Computed values

- MgSb4Te7 (space group P-3m1): HSE06+D3 magnetic moment per atom 0.00 μ_B/atom
- Ta7Nb8C16Bi (space group P-1): r2SCAN magnetic moment per atom 0.00 μ_B/atom
- Sr7Nb6O21 (space group R-3): r²SCAN+rVV10 magnetic moment per atom 0.00 μ_B/atom
- SnSb3 (space group R-3m): r2SCAN magnetic moment per atom 0.00 μ_B/atom
- Hg2CdZnS4 (space group I-42m): HSE06 magnetic moment per atom 0.00 μ_B/atom
- Ga7AsSe20 (space group Cm): rev-vdW-DF2 magnetic moment per atom 0.00 μ_B/atom
- Ta2PdS6 (space group C2/m): rev-vdW-DF2 magnetic moment per atom 0.00 μ_B/atom
- ZrFeCo (space group Imma): r2SCAN magnetic moment per atom 0.93 μ_B/atom